Q: What does GGA-PBEsol give for scheelite-type LuVO4?
A: The reciprocal of the direction-averaged inverse hole effective mass is 1.998 m0.

Task: estimate the rev-vdW-DF2 result for Sn2ZnO3 (tin zinc oxide) (P2_1/m, #11).
Answer: reciprocal of the direction-averaged inverse hole effective mass 0.885 m0

Q: What does GGA-PBEsol give for Pb4SnSTe4 (I4/mmm, #139) (remark: doubtful: the gap is so narrow that the bands may be inverted)?
A: The reciprocal of the direction-averaged inverse hole effective mass is 0.088 m0.

Q: What does BEEF-vdW give for Ag2BiSbS2Cl4 (Amm2, #38)?
A: The reciprocal of the direction-averaged inverse hole effective mass is 0.989 m0 and the optical transition energy (median) is 4.655 eV.

Task: estimate the GGA-PBEsol result for wurtzite ZnSe (P6_3mc, #186) (ε = +3% along [11-20], all other strain components zero).
Answer: reciprocal of the direction-averaged inverse hole effective mass 0.257 m0, strain-induced change in total energy 6.275 meV per atom and σ_uniaxial (tensile > 0) 2.927 GPa
Experiment gives unstrained ZnSe (zincblende, F-43m) a hole mass of 0.6 m_e.

Q: What does r²SCAN give for AuTaBr6 (gold tantalum bromide) (R-3, #148) (remark: doubtful)?
A: The reciprocal of the direction-averaged inverse hole effective mass is 0.670 m0.

Q: What does r²SCAN+rVV10 give for HgCd4Te5 (mercury cadmium telluride) (R3m, #160)?
A: The reciprocal of the direction-averaged inverse hole effective mass is 0.147 m0.

Q: What does LAK give for 24R-SiC?
A: The reciprocal of the direction-averaged inverse hole effective mass is 0.598 m0.
When SiC (α, P63mc) is measured, the hole mass is 1 m_e (weighted average).

Task: estimate the r²SCAN result for MgCd3STe3 (R3m, #160).
Answer: reciprocal of the direction-averaged inverse hole effective mass 0.271 m0

Q: What does r²SCAN+SOC give for MnS (manganese sulfide) (I-4m2, #119)?
A: The reciprocal of the direction-averaged inverse hole effective mass is 1.373 m0, the largest atomic spin magnetic moment is 4.285 μ_B and the maximum magnitude of the site-projected orbital moment is 0.001 μ_B.
Measurements on MnS (α, Fm-3m) find an ordered moment of 5 μB (for Mn, low temperature, neutron diffraction).

Task: estimate the MS1 result for Lu2S3 (lutetium sulfide) (R-3m, #166) (-1% biaxial strain parallel to (0001)).
Answer: reciprocal of the direction-averaged inverse hole effective mass 0.811 m0

Task: estimate the GGA-PBEsol result for SrS3 (strontium sulfide) (Aea2, #41) (-1.2% biaxial strain parallel to (001)).
Answer: reciprocal of the direction-averaged inverse hole effective mass 0.660 m0, strain-induced change in total energy 1.221 meV per atom and average of the two in-plane principal stresses (tension taken as positive) -0.689 GPa